C8H8Br2O2 [#14] was studied in r2SCAN+rVV10, where its electrons per atom (filled shells, Br 4p) equals 5.0 and its band centre from the valence band top (filled shells, Br 4p) equals -2.93 eV. PdSi2 [#64] was studied in r²SCAN, where its electrons per atom (filled shells, Pd 4d) equals 9.2, its band centre from the Fermi level (filled shells, Pd 4d) equals -5.25 eV, its electrons per atom (filled shells, Si 3p) equals 2.6 and its band centre from the Fermi level (filled shells, Si 3p) equals -4.73 eV. Within r²SCAN, Pd2BiF11 [#140] is found to have an electrons per atom (filled shells, Bi 6s) of 1.8, a band centre from the valence band top (filled shells, Bi 6s) of -7.83 eV, an electrons per atom (filled shells, Bi 6p) of 0.8, a band centre from the valence band top (filled shells, Bi 6p) of -4.94 eV, an electrons per atom (filled shells, Pd 4d) of 7.5 and a band centre from the valence band top (filled shells, Pd 4d) of -3.53 eV. Within r²SCAN, BiScTeO6 [P-31c] is found to have an electrons per atom (filled shells, Te 5s) of 0.7, a band centre from the valence band top (filled shells, Te 5s) of -9.80 eV, an electrons per atom (filled shells, Te 5p) of 1.2, a band centre from the valence band top (filled shells, Te 5p) of -5.83 eV, an electrons per atom (filled shells, O 2p) of 5.0 and a band centre from the valence band top (filled shells, O 2p) of -2.95 eV. Within r²SCAN, La2NiNpS5 [Cmc21] is found to have an electrons per atom (filled shells, La 5d) of 1.8, an electrons per atom (filled shells, La 4f) of 0.2, a band centre from the Fermi level (filled shells, La 4f) of -2.61 eV, an electrons per atom (filled shells, Ni 3d) of 8.7, a band centre from the Fermi level (filled shells, Ni 3d) of -1.91 eV and an electrons per atom (filled shells, Np 6d) of 2.1. Within r²SCAN, NdGa3(BO3)4 [R32] is found to have an electrons per atom (filled shells, Nd 5d) of 1.1, a band centre from the valence band top (filled shells, Nd 5d) of -3.10 eV, an electrons per atom (filled shells, Ga 4s) of 0.5, a band centre from the valence band top (filled shells, Ga 4s) of -6.70 eV, an electrons per atom (filled shells, Ga 4p) of 0.8 and a band centre from the valence band top (filled shells, Ga 4p) of -4.52 eV. petedunnite (ZnCaSi2O6) [#15] was studied in r²SCAN, where its electrons per atom (filled shells, Zn 3d) equals 10, its band centre from the valence band top (filled shells, Zn 3d) equals -3.54 eV, its electrons per atom (filled shells, Si 3p) equals 0.9, its band centre from the valence band top (filled shells, Si 3p) equals -4.70 eV, its electrons per atom (filled shells, O 2p) equals 5.2 and its band centre from the valence band top (filled shells, O 2p) equals -2.94 eV. Within r²SCAN, Mg8Rh4B [Fd-3m] is found to have an electrons per atom (filled shells, Rh 4d) of 8.9, a band centre from the Fermi level (filled shells, Rh 4d) of -2.40 eV, an electrons per atom (filled shells, B 2p) of 2.4 and a band centre from the Fermi level (filled shells, B 2p) of -4.82 eV. Within r²SCAN, Au2Pd5Te [#139] is found to have an electrons per atom (filled shells, Pd 4d) of 9.4, a band centre from the Fermi level (filled shells, Pd 4d) of -2.57 eV, an electrons per atom (filled shells, Au 5d) of 9.7, a band centre from the Fermi level (filled shells, Au 5d) of -4.09 eV, an electrons per atom (filled shells, Te 5s) of 1.7 and a band centre from the Fermi level (filled shells, Te 5s) of -12.65 eV. Within r²SCAN, La8Co3Au2 [C2/m] is found to have an electrons per atom (filled shells, La 5d) of 2.2, a band centre from the Fermi level (filled shells, La 5d) of -1.58 eV, an electrons per atom (filled shells, La 4f) of 0.2, a band centre from the Fermi level (filled shells, La 4f) of -1.50 eV, an electrons per atom (filled shells, Co 3d) of 8.0 and a band centre from the Fermi level (filled shells, Co 3d) of -1.69 eV. Within r²SCAN, SnInY4N2 [#187] is found to have an electrons per atom (filled shells, Sn 5s) of 1.5, a band centre from the Fermi level (filled shells, Sn 5s) of -7.23 eV, an electrons per atom (filled shells, Sn 5p) of 2.8, a band centre from the Fermi level (filled shells, Sn 5p) of -2.24 eV, an electrons per atom (filled shells, N 2p) of 4.1 and a band centre from the Fermi level (filled shells, N 2p) of -3.69 eV. Ir2Ta4N [#227] was studied in r²SCAN, where its electrons per atom (filled shells, Ta 5d) equals 3.8, its band centre from the Fermi level (filled shells, Ta 5d) equals -3.44 eV, its electrons per atom (filled shells, Ir 5d) equals 7.8, its band centre from the Fermi level (filled shells, Ir 5d) equals -4.03 eV, its electrons per atom (filled shells, N 2p) equals 4.1 and its band centre from the Fermi level (filled shells, N 2p) equals -6.42 eV. AuPdRb5O2 [#123] was studied in r2SCAN+rVV10, where its electrons per atom (filled shells, O 2p) equals 5.3 and its band centre from the Fermi level (filled shells, O 2p) equals -2.11 eV. Within r²SCAN, NbInF6 [#148] is found to have an electrons per atom (filled shells, F 2p) of 5.5 and a band centre from the valence band top (filled shells, F 2p) of -4.20 eV. GaIrTi2 [#216] was studied in r²SCAN, where its electrons per atom (filled shells, Ga 4p) equals 2.7 and its band centre from the Fermi level (filled shells, Ga 4p) equals -3.37 eV. Within r²SCAN, InMgSr2 [#123] is found to have an electrons per atom (filled shells, In 5s) of 1.7, a band centre from the Fermi level (filled shells, In 5s) of -4.96 eV, an electrons per atom (filled shells, In 5p) of 3.3 and a band centre from the Fermi level (filled shells, In 5p) of -0.96 eV. NpMnO4 [#65] was studied in r2SCAN+U, where its electrons per atom (filled shells, O 2p) equals 4.7 and its band centre from the Fermi level (filled shells, O 2p) equals -3.76 eV. Within r2SCAN+rVV10, Co(IO3)2·4H2O [#14] is found to have an electrons per atom (filled shells, O 2p) of 4.9 and a band centre from the valence band top (filled shells, O 2p) of -4.66 eV. Within r²SCAN, AlPt8 [#139] is found to have an electrons per atom (filled shells, Pt 5d) of 8.9, a band centre from the Fermi level (filled shells, Pt 5d) of -3.49 eV, an electrons per atom (filled shells, Al 3p) of 2.2 and a band centre from the Fermi level (filled shells, Al 3p) of -5.10 eV. NH4Al(CO3)(OH)2 [Pnma] was studied in r2SCAN+rVV10, where its electrons per atom (filled shells, C 2p) equals 1.4, its band centre from the valence band top (filled shells, C 2p) equals -5.61 eV, its electrons per atom (filled shells, O 2p) equals 4.9 and its band centre from the valence band top (filled shells, O 2p) equals -2.98 eV. Within r²SCAN, HfYN2 [#166] is found to have an electrons per atom (filled shells, Y 4d) of 1.7, a band centre from the Fermi level (filled shells, Y 4d) of -3.99 eV, an electrons per atom (filled shells, Hf 5d) of 2.2, a band centre from the Fermi level (filled shells, Hf 5d) of -4.60 eV, an electrons per atom (filled shells, N 2p) of 4.1 and a band centre from the Fermi level (filled shells, N 2p) of -4.74 eV. Within r²SCAN, Ag2Sr2AsP [#187] is found to have an electrons per atom (filled shells, P 3p) of 4.6 and a band centre from the valence band top (filled shells, P 3p) of -2.85 eV. RbGeTaS5 [#2] was studied in r2SCAN+rVV10, where its electrons per atom (filled shells, S 3p) equals 4.6 and its band centre from the valence band top (filled shells, S 3p) equals -2.04 eV. Within r2SCAN+rVV10, WOTe7Cl5 [Pcca] is found to have an electrons per atom (filled shells, W 5d) of 3.6, a band centre from the valence band top (filled shells, W 5d) of -4.77 eV, an electrons per atom (filled shells, O 2p) of 4.7, a band centre from the valence band top (filled shells, O 2p) of -5.58 eV, an electrons per atom (filled shells, Te 5s) of 1.9 and a band centre from the valence band top (filled shells, Te 5s) of -11.38 eV. Ag2PtPdBa8 [#10] was studied in r²SCAN, where its electrons per atom (filled shells, Ba 5p) equals 6.0, its band centre from the Fermi level (filled shells, Ba 5p) equals -14.56 eV, its electrons per atom (filled shells, Pd 4d) equals 9.7, its band centre from the Fermi level (filled shells, Pd 4d) equals -2.98 eV, its electrons per atom (filled shells, Pt 5d) equals 9.5 and its band centre from the Fermi level (filled shells, Pt 5d) equals -3.12 eV. Ga9In2Zn [#123] was studied in r²SCAN, where its electrons per atom (filled shells, Zn 3d) equals 9.9, its band centre from the Fermi level (filled shells, Zn 3d) equals -7.89 eV, its electrons per atom (filled shells, In 5s) equals 1.2, its band centre from the Fermi level (filled shells, In 5s) equals -4.45 eV, its electrons per atom (filled shells, In 5p) equals 1.6 and its band centre from the Fermi level (filled shells, In 5p) equals -3.82 eV. Within r2SCAN+rVV10, C2H4CdIN5 [P21/c] is found to have an electrons per atom (filled shells, H 1s) of 0.5, a band centre from the valence band top (filled shells, H 1s) of -8.00 eV, an electrons per atom (filled shells, I 5p) of 5.6 and a band centre from the valence band top (filled shells, I 5p) of -1.14 eV. InCs3As2 [#72] was studied in r2SCAN+rVV10, where its electrons per atom (filled shells, Cs 5p) equals 5.9, its band centre from the valence band top (filled shells, Cs 5p) equals -9.62 eV, its electrons per atom (filled shells, In 5s) equals 1.1, its band centre from the valence band top (filled shells, In 5s) equals -5.12 eV, its electrons per atom (filled shells, In 5p) equals 1.8 and its electrons per atom (filled shells, As 4s) equals 1.7. Within r²SCAN, Y2S3 [Pnma] is found to have an electrons per atom (filled shells, Y 4d) of 1.8, an electrons per atom (filled shells, S 3p) of 4.7 and a band centre from the valence band top (filled shells, S 3p) of -2.31 eV. IrBa4 [#65] was studied in r2SCAN+rVV10, where its electrons per atom (filled shells, Ba 5p) equals 6.0, its band centre from the Fermi level (filled shells, Ba 5p) equals -14.14 eV, its electrons per atom (filled shells, Ir 5d) equals 8.8 and its band centre from the Fermi level (filled shells, Ir 5d) equals -1.92 eV. CaRhCuGe2 [I-4m2] was studied in r²SCAN, where its electrons per atom (filled shells, Rh 4d) equals 8.5, its band centre from the Fermi level (filled shells, Rh 4d) equals -2.77 eV, its electrons per atom (filled shells, Cu 3d) equals 9.7, its band centre from the Fermi level (filled shells, Cu 3d) equals -3.50 eV, its electrons per atom (filled shells, Ge 4s) equals 1.5 and its band centre from the Fermi level (filled shells, Ge 4s) equals -9.15 eV. Within r2SCAN+rVV10, Au2Rb4AsP [#38] is found to have an electrons per atom (filled shells, Rb 4p) of 6.0, a band centre from the valence band top (filled shells, Rb 4p) of -12.34 eV, an electrons per atom (filled shells, Au 5d) of 9.7, a band centre from the valence band top (filled shells, Au 5d) of -3.97 eV, an electrons per atom (filled shells, As 4s) of 1.8 and a band centre from the valence band top (filled shells, As 4s) of -9.99 eV.